Computed values

r2SCAN predicts that the (101) tetragonal Al3Ni2Pd surface in P4/mmm (film thickness 8.3 Å) has a surface energy σ of 2.15 J m-2.
r2SCAN-L predicts that Ta substituting for Zr in ZrSiC2 in P3m1 (1 in 9) (remark: doubtful) has a substitution energy E_sub of 0.54 eV.
SevenNet-l3i5 (machine-learned potential) predicts that a silver-on-ruthenium substitution in cubic PdRuYLa in F-43m (1 of 8 replaced) has a substitution energy E_sub of -0.30 eV.
r2SCAN gives a cobalt-on-nickel substitution (4-fold site) in orthorhombic Ni3RhSr2Sb4 in C222 (1 of 9 replaced) a c lattice constant of 10.24 Å, a mean distance between the dopant and its 4 nearest neighbours of 2.634 Å and a per-atom volume change ΔV/V_0 of 0.117 %.
PBEsol+DMFT gives the (10-10) surface of Sr2Ni3 in P-3m1 (7.0 Å film) a maximum long-time d-shell magnetic moment in the paramagnetic phase of 0.377 μB, a max. d-shell μ_inst of 0.986 μB and an effective mass enhancement of 1.988.
r2SCAN predicts that Ga substituting for Ge (5-fold site) in LaCoGe3 in I4mm (1 in 15) has a lattice parameter along the a axis of 4.339 Å, a c lattice constant of 9.856 Å, a mean dopant–nearest-neighbour distance of 2.335 Å and a per-atom volume change ΔV/V_0 of -0.069 %.
LDA gives a neutral Ge-on-Nb antisite in NbPtGe in P-6m2 (36-atom cell) an average DOS within approximately ±0.4 eV of the Fermi level of 0.616 states/eV per atom.
r2SCAN predicts that the (101) scheelite calcium tungstate surface (film thickness 9.5 Å) has an electron affinity of 1.55 eV.
MS1 predicts that a neutral gallium vacancy in orthorhombic Ga2SrB2O7 in Cmcm (pure-element reservoirs, 48-atom supercell) (remark: doubtful: it includes the strain energy of another functional's geometry) has an E_form of 9.17 eV.
HSE06 gives the (11-20) trigonal NbTa2SiC4 surface in P3m1 (film thickness 4.9 Å) a work function φ of 4.08 eV.
optPBE-vdW gives cubic NiMn2As in F-43m an average DOS within approximately ±0.4 eV of the Fermi level of 0.915 states/eV per atom, a spin polarization around the Fermi energy of 0.39 % and a maximum local spin moment of 2.850 μB.
r2SCAN predicts that tetragonal AlAuTi in I4mm has an average DOS within approximately ±0.2 eV of the Fermi level of 0.498 states/eV per atom and an average Fermi velocity of 4.386 10⁵ m/s.
HISS gives a freestanding sheet of rhombohedral Bi2CaS4 in R-3m (number of layers: 2) a theoretical direct gap E_g,dir of 2.320 eV.
r2SCAN gives the (11-20) rhombohedral GaZnAu6Ba2 surface in R-3m (film thickness 10.3 Å) (remark: doubtful) an average DOS within approximately ±0.2 eV of the Fermi level of 0.386 states/eV per atom.
HSE06 predicts that monoclinic GaAlIn2ScN5 in Cm (remark: doubtful) has a directionally averaged hole effective mass (harmonic mean) of 0.666 m_0.
rVV10 gives an aluminum-on-indium substitution in beta-indium monoselenide in P6_3/mmc (1 of 16 replaced) a substitution energy E_sub of -0.48 eV.